Computed values

When an isolated slab with 8 metal-atom layers built from bulk P21/c HfO2 in the (110) orientation (after adsorption of 1 H2O per 38 Å² on each of the two surfaces) is calculated with r²SCAN on r²SCAN+rVV10 geometries (remark: not checked against measurements; sensitive to the arrangement of H), the magnitude of the vacuum-level offset between the two faces is 0.00 eV.

When an isolated slab with 6 metal-atom layers built from bulk P21/c ZrO2 in the (010) orientation (after adsorption of 1 NH3 per 27 Å² on each of the two surfaces) is calculated with HSE06 on r²SCAN+rVV10 geometries (remark: not checked against measurements; sensitive to the arrangement of H), the magnitude of the vacuum-level offset between the two faces is 0.00 eV and the shift in bulk-based ionization potential from the bare-slab value (averaged over both surfaces) is -1.45 eV.